{"formula": "amorphous SiO₂ with one OH group per six Si atoms (Si₃₆O₇₅H₆ model)", "case": "reaction Si-O + NH3 → Si-NH2 + H-O of one molecule with one Si-O bond, at one 1.61 Å bond picked as typical, with the attacked Si bonded to 4 O, and the leaving O to 2 Si at an angle of 134° to the bond, at the transition state", "xc": "r²SCAN+rVV10", "remark": "the glass is a bond-switching model", "distance between the attacked Si and the leaving O [Å]": 2.66, "Si···N separation of the attacked centre and the guest molecule's N [Å]": 1.80, "N–H distance (N from the molecule, H the transferred atom) [Å]": 1.04, "distance d(O–H) between the leaving and transferred atoms [Å]": 1.77}
{"formula": "a-In–Ga–Zn–O with cation ratio In:Ga:Zn = 3:1:1", "case": "In atom (bonded to 6 O; to 5 O without the defect; 3.44 Å from the defect) at an O vacancy (charge 0; the missing O was bonded to 2 In and 1 Zn; nearest metals In at 1.7 Å, Zn at 1.8 Å, In at 1.9 Å, In at 3.3 Å and Zn at 3.3 Å)", "xc": "DFT (r2SCAN)", "remark": "not checked against measurements; a learned potential made the glass; it may ionize in a larger cell; includes a lasting rearrangement of the glass; with the core hole its sign may differ", "initial-state In 1s core-level binding energy shift relative to the In average in the defect-free film [eV]": 0.34, "initial-state indium 1s core-electron binding energy minus that of the same atom without the defect [eV]": -0.12}
{"formula": "(NH₂ + H)/AlN(101̄0) at full coverage (one NH₂ atop each surface Al, one H atop each surface N)", "case": "band of the antisymmetric deformation of CH3 bonded to Si (6 modes per cell) at the reacting site after the step N-H* + SiMe3(NMe2) → N-SiMe3* + HNMe2, 0.9 nm² cell", "xc": "r²SCAN+rVV10", "remark": "the product may have lower forms", "harmonic freq. (intensity-weighted avg.) [cm-1]": 1445, "harmonic band position after H → D exchange [cm-1]": 1043}
{"formula": "amorphous InGaZnO4", "case": "In atom (bonded to 6 O; 3.53 Å from the defect) at an O vacancy holding one H (charge -1; as H on metal; the missing O was bonded to 3 In and 1 Ga; nearest metals In at 1.6 Å, In at 1.8 Å, In at 2.2 Å, Zn at 3.5 Å and Ga at 3.6 Å)", "xc": "DFT (r2SCAN)", "remark": "such values missed their lab check, which had only other elements; a learned potential made the glass; metals trap two of the electrons, and in HSE06 such forms are almost never as stable as charge +1", "C_Q(¹¹⁵In) [MHz]": 269, "ηQ": 0.73}